DFT results

| Formula | Space group | System | Functional | Result |
|---|---|---|---|---|
| EuPrAg5Si | Cmcm | - | PBE+U | a-axis lattice constant 4.710 Å; lattice parameter b 16.51 Å; lattice parameter c 9.552 Å |
| β-InGaO3 | - | under an applied pressure of 10 GPa | DFT (PBE) | a-axis lattice constant 12.77 Å; lattice parameter b 3.220 Å; lattice parameter c 5.982 Å; D_calc 6.422 g cm⁻³; ⟨dNN⟩ 1.896 Å; minimum first-shell coordination distance d_min of O 1.825 Å |
| Sr2HfTiO6 | Pmm2 | - | r2SCAN meta-GGA | a-axis lattice constant 4.026 Å; lattice parameter b 7.971 Å; lattice parameter c 4.057 Å; D_calc 6.346 g cm⁻³; ⟨dNN⟩ 2.103 Å; minimum first-shell coordination distance d_min of Sr 2.713 Å |
| Pb2TiSnO6 | I4mm | (001) plane strained biaxially by +1.6% | r2SCAN meta-GGA | a-axis lattice constant 5.767 Å; lattice parameter c 7.988 Å; D_calc 8.462 g cm⁻³; ⟨dNN⟩ 2.096 Å; minimum first-shell coordination distance d_min of O 1.880 Å; distance from oxygen to the furthest atom in its first coordination sphere 2.084 Å |